HISS gives H interstitial close to the Ge(111)/GeO₂ interface (2.9 Å into the Ge from interface 1, bonded to 1 Ge at charge +1, bonded to 1 Ge at charge -1) (remark: one site in one model; the same calculation in HSE06 missed its lab check) a Fermi energy relative to the Ge VBM at which charge states 0 and -1 are equally stable of 0.63 eV. r²SCAN predicts that interstitial H near the interface of pseudomorphic Ge on Si(001) (4.1 Å into the Si from interface 1, bonded to 2 Si at charge +1, bonded to 1 Si at charge -1) (remark: one site in one model; one charge is only metastable; its depth differs with its charge; the same calculation in HSE06 missed its lab check) has a Fermi energy relative to the Ge VBM at which charge states +1 and 0 are equally stable of -0.27 eV and a Fermi energy relative to the Ge VBM at which charge states +1 and -1 are equally stable of -0.34 eV.